Simulation summary

crystal  space group  functional  work of adhesion to GaN(10−10) by r2SCAN+rVV10 [J/m²]  energy of the interface with GaN(10−10) by r2SCAN+rVV10 [J/m²]  wetting ratio with GaN(10−10) by r2SCAN+rVV10
orthorhombic C1 Lu1 Si1 Tc2  Immm  r2SCAN+rVV10  2.05  2.49  0.42